Simulation summary

ωB97M-V/SMD//B3LYP-D4 with 12 explicit outer waters run on aqueous [Nb(SO₄)(OH)₃(H₂O)₂] complex, octahedral, singlet, ligand bound by 1 sulfuryl O; ligand, in any protonation state: sulfate finished: combined IAO charge of all outer-sphere H2O molecules = 0.35 e
ωB97M-V/SMD//B3LYP-D4 with 12 explicit outer waters run on aqueous [VO₂(C₂H₄NO₂)(H₂O)] complex, trigonal bipyramidal, singlet, ligand bound by 1 amine N and 1 carboxyl O; ligand, in any protonation state: glycinate finished: combined IAO charge of all outer-sphere H2O molecules = 0.06 e
ωB97M-V/SMD//B3LYP-D4 with 12 explicit outer waters run on [Ge(HPO₄)(OH)₄]2- (solvent: water), trigonal bipyramidal, singlet, ligand bound by 1 phosphoryl O, protonated at phosphoryl O; ligand, in any protonation state: phosphate finished: combined IAO charge of all outer-sphere H2O molecules = -0.53 e
ωB97M-V/SMD//B3LYP-D4 with 12 explicit outer waters run on [TiCl(H₂O)₅]³⁺ dissolved in water, singlet octahedral complex finished: combined IAO charge of all outer-sphere H2O molecules = 1.20 e